Computed values

orthorhombic Si2CN4 (space group Aea2, #41), Gd on the C site (GdC) by DD-RSH-CAM => nearest-neighbour Gd–N distance, charge state +3 2.27 Å, displacement of Gd from the lattice site in charge state +3 2.16 Å, nearest-neighbour Gd–N distance, charge state +1 2.16 Å, displacement of Gd from the lattice site in charge state +1 1.89 Å, nearest-neighbour Gd–N distance, charge state 0 1.98 Å, displacement of Gd from the lattice site in charge state 0 1.74 Å